Simulation summary

Sn3AlAu4Sr2 (space group P-4m2, no. 115) / r2SCAN+SOC / density of states within about 0.4 eV of the Fermi level 0.366 states/eV per atom
AlCu3 (space group P3m1, no. 156), Ga_Al center (site 1 of 2), Ga doping level: 25% / DFT-r2SCAN (remark: doubtful: the k-mesh, or the interpolation on it, may be too coarse) / density of states within about 0.4 eV of the Fermi level 0.287 states/eV per atom
Ta5BGe3 (space group P6_3/mcm, no. 193), neutral Va_Ta center (8-fold site), 36-site supercell / HSE03 / density of states within about 0.4 eV of the Fermi level 0.348 states/eV per atom
Al2Zn3Ag2 (space group C2/m, no. 12) / PBEsol+D3(BJ) / density of states within about 0.4 eV of the Fermi level 0.316 states/eV per atom
Ni2B (space group I4/mcm, no. 140), Na_Ni center, 1 in every 16 substituted / DFT-r2SCAN / density of states within about 0.4 eV of the Fermi level 0.576 states/eV per atom
AuPt5Mg2 (space group Pbam, no. 55) / DFT-PBEsol / density of states within about 0.4 eV of the Fermi level 0.739 states/eV per atom
LaYPt2 (space group Amm2), Ca substituting for La, 1 in 6 / DFT-r2SCAN / density of states within about 0.4 eV of the Fermi level 0.629 states/eV per atom
Ir3Mn (space group P6_3/mmc, no. 194) / PBEsol+SOC (remark: not the ground state) / density of states within about 0.4 eV of the Fermi level 1.060 states/eV per atom / largest spin moment on one atom 2.279 μB / largest orbital moment on one atom, in size 0.152 μB
InAuMg2 (space group P4/mmm, no. 123), neutral Va_Au center, 32-site supercell / DFT-HSE06 / density of states within about 0.4 eV of the Fermi level 0.306 states/eV per atom
D022 Al3Nb, neutral Va_Nb center, 36-site supercell / optB86b-vdW / density of states within about 0.4 eV of the Fermi level 0.221 states/eV per atom
Sn3Ge2Si7 (space group Cm) / r2SCAN+SOC (remark: doubtful: the average over energy may be far from the value at the Fermi level itself, and can even change the other way) / density of states within about 0.4 eV of the Fermi level 0.082 states/eV per atom
PtNi4Pd4 (space group I4/mmm, no. 139) / DFT-r2SCAN / density of states within about 0.4 eV of the Fermi level 1.080 states/eV per atom / spin polarisation near the Fermi level -71.54 % / shear modulus (Hill average) 44.87 GPa / Young's modulus (Hill average) 125.0 GPa / elastic constant C11 243.2 GPa / elastic constant C12 177.8 GPa
In4Pt3 (space group R-3m, no. 166), Mg_In center (7-fold site), 1 in every 16 substituted / OFR2 / density of states within about 0.4 eV of the Fermi level 0.407 states/eV per atom
Mo7Nb9 (space group Pm-3m, no. 221), Pb_Mo center (site 2 of 3), 1 in every 14 substituted / DFT-r2SCAN / density of states within about 0.4 eV of the Fermi level 0.708 states/eV per atom
Zn3PdY3Si2 (space group P31m, no. 157), neutral Pd_i center, 27-site supercell / DFT (LDA) / density of states within about 0.4 eV of the Fermi level 0.432 states/eV per atom
Pt6Mg2B (space group Fm-3m, no. 225), Ca_Mg center, 1 in every 8 substituted / DFT-PBEsol / density of states within about 0.4 eV of the Fermi level 0.483 states/eV per atom
PVS4 (space group P-1) / r2SCAN+D3(BJ) / density of states within about 0.4 eV of the Fermi level 0.155 states/eV per atom / largest spin moment on one atom 1.450 μB
InWTi2 (space group P4/mmm, no. 123) / TM / density of states within about 0.4 eV of the Fermi level 0.630 states/eV per atom
Ni8ZrLaB2 (space group P6/mmm, no. 191) / rev-vdW-DF2 / density of states within about 0.4 eV of the Fermi level 0.614 states/eV per atom
Ca2Pd6Ga (space group C2/m) / DFT (LDA) / density of states within about 0.4 eV of the Fermi level 0.402 states/eV per atom
AlMoNb2C2 (space group P3m1, no. 156) / BEEF-vdW / density of states within about 0.4 eV of the Fermi level 0.489 states/eV per atom
GaBa2Se (space group P2_1/m, no. 11) / SOGGA / density of states within about 0.4 eV of the Fermi level 0.655 states/eV per atom
AlPd2Sc4 (space group R-3m, no. 166) / DFT-r2SCAN / density of states within about 0.4 eV of the Fermi level 0.739 states/eV per atom
Zr2HfN (space group Cmc2_1, no. 36) / DFT-r2SCAN / density of states within about 0.4 eV of the Fermi level 0.605 states/eV per atom
Mo3V8Hf (space group P3m1, no. 156), Mn_V center (site 4 of 4), 1 in every 24 substituted / DFT-r2SCAN / density of states within about 0.4 eV of the Fermi level 0.742 states/eV per atom
Al2Ti (space group I4/mmm, no. 139) / DFT-r2SCAN / density of states within about 0.4 eV of the Fermi level 0.573 states/eV per atom
MnFeNi6 (space group P4/mmm), Co substituting for Ni (site 5 of 5), 4.17% Co / DFT-PBEsol / density of states within about 0.4 eV of the Fermi level 0.930 states/eV per atom / spin polarisation near the Fermi level -12.35 % / net spin moment of the cell 38.69 μB / largest spin moment on one atom 3.131 μB
Nb2CaSrO6 (space group I-42m, no. 121), Mg_Ca center, 1 in every 4 substituted / DFT-r2SCAN / density of states within about 0.4 eV of the Fermi level 0.311 states/eV per atom
In3Pd12Pt (space group P4/mmm, no. 123), Ag_In center (site 1 of 2), 1 in every 6 substituted / mBEEF / density of states within about 0.4 eV of the Fermi level 0.947 states/eV per atom
InAl15Cu4Ag8 (space group R3m, no. 160) / DFT-r2SCAN / density of states within about 0.4 eV of the Fermi level 0.319 states/eV per atom
Ti3Zr2HfN6 (space group P2/m, no. 10), neutral Va_Ti center (site 1 of 2), 24-site supercell / DFT-r2SCAN / density of states within about 0.4 eV of the Fermi level 0.340 states/eV per atom
Nb3Mo13 (space group Amm2), neutral C interstitial, 32-atom cell / DFT-PBEsol / density of states within about 0.4 eV of the Fermi level 0.598 states/eV per atom